r²SCAN gives an O atom (bonded to 1 In, 1 Ga and 1 Zn; 3.09 Å from the defect) at interstitial H (charge +1; as a hydroxyl; nearest metals Zn at 2.3 Å, In at 2.5 Å, In at 2.6 Å, Ga at 2.8 Å and Zn at 3.0 Å) in InGaZnO4 (amorphous) (remark: not checked against measurements; a learned potential made the glass; without the cell's charged background, about 0.2 eV higher per unit of positive charge; with the core hole its sign may differ) an initial-state O 1s binding energy relative to the average for oxygen in the defect-free film of -0.07 eV and a ΔEB(O 1s, initial state) with respect to the same site in the defect-free cell of 0.26 eV.